formula	space group	method	result
KLu5S8	#12	r2SCAN+rVV10 shifted to the HSE06 gap	refractive index at long wavelengths 2.31; electronic permittivity 5.32; refractive index at 589 nm 2.42; birefringence at long wavelengths 0.089; birefringence at 589 nm 0.111; Abbe number 15
CdO9Pu2Rb3	#8	r2SCAN shifted to the HSE06 gap	refractive index at long wavelengths 2.22; electronic permittivity 4.94; refractive index at 589 nm 2.39; birefringence at long wavelengths 0.083; birefringence at 589 nm 0.108; onset of direct absorption at 1 per μm 2.40 eV
Cs2LiFe(CN)6	Fm-3m	r2SCAN shifted to the HSE06 gap	refractive index at long wavelengths 1.66; electronic permittivity 2.76; refractive index at 589 nm 1.69; Abbe number 27; onset of direct absorption at 1 per μm 3.10 eV; calculated onset above band gap 0.27 eV
C11H15N3O4S	#2	r2SCAN+rVV10 shifted to the HSE06 gap	refractive index at long wavelengths 1.74; electronic permittivity 3.02; refractive index at 589 nm 1.79; birefringence at long wavelengths 0.174; birefringence at 589 nm 0.224; Abbe number 15